SrCaTiMnO₆ [Pmmm] (+1.5% equibiaxial strain in (001), other strain components zero) was studied in PET-OMat-S (machine-learned potential), where its strain-induced change in total energy equals 5.843 meV/atom and its half-trace of the in-plane stress tensor (compression negative) equals 5.163 GPa. Within rigid-ion Morse (force field), SnGeSi₂O₈ [P1] (+0.5% (001) biaxial strain) is found to have a strain-induced change in total energy of 0.021 meV/atom and a half-trace of the in-plane stress tensor (compression negative) of 0.064 GPa. CaAgO2 [Cmme] (-1.2% uniaxial strain along [001]) was studied in MACE-MPA-0 (machine-learned potential), where its strain-induced change in total energy equals 0.629 meV/atom and its σ (uniaxial, tension positive) equals -1.220 GPa. In₂PAs [P4̄m2] (+3% equibiaxial strain in (001), other strain components zero) was studied in GFN1-xTB (tight binding), where its strain-induced change in total energy equals 18.29 meV/atom and its half-trace of the in-plane stress tensor (compression negative) equals 3.352 GPa. Within PET-MAD-S 1.6 (machine-learned potential), TiTaNb₂Co₄ [Amm2] (under uniaxial strain of +1.6% in the [001] direction) is found to have a strain-induced change in total energy of 1.884 meV/atom and a σ (uniaxial, tension positive) of 2.675 GPa. Cs₂SiSe₃ [C2/m] (under +3.6% shear between [001] and [010]) was studied in SevenNet-l3i5 (machine-learned potential), where its strain-induced change in total energy equals 0.173 meV/atom and its shear stress equals 0.037 GPa. Within GGA-PBEsol, 2H-CuInO2 [P63/mmc] (-1% biaxial strain in the (0001) plane) is found to have a strain-induced change in total energy of 1.966 meV/atom and a half-trace of the in-plane stress tensor (compression negative) of -1.929 GPa. Ga₈Se₇S [Cm] (under +1.5% shear between [100] and [010]) was studied in PBE+D3(BJ), where its strain-induced change in total energy equals 0.585 meV/atom and its shear stress equals 0.527 GPa. Within LDA, Sn4S3Se5 [Cm] (-4.5% biaxial strain in the (010) plane) is found to have a strain-induced change in total energy of 28.14 meV/atom and a half-trace of the in-plane stress tensor (compression negative) of -4.379 GPa. Within GGA-PBEsol, Ti₃Mo₃Co₇ [R3m] (+1.5% equibiaxial strain in (112̄0), other strain components zero) (remark: doubtful) is found to have a strain-induced change in total energy of 9.052 meV/atom. ZrMoC₂ [P4/mmm] (-1.5% (001) biaxial strain) was studied in GGA-PBEsol (remark: doubtful), where its strain-induced change in total energy equals 12.44 meV/atom. CsSnClI₂ [Pmmm] (-0.5% (001) biaxial strain) was studied in SevenNet-0 (machine-learned potential), where its strain-induced change in total energy equals 0.183 meV/atom and its half-trace of the in-plane stress tensor (compression negative) equals -0.135 GPa.